DFT results

We ran DFT-r2SCAN on Ca4MgZn [#216] and found that its N_3d(EF) of Ca in states/(eV·Ca atom) is 0.72 and its N_3d(EF) of Zn in states/(eV·Zn atom) is 0.003.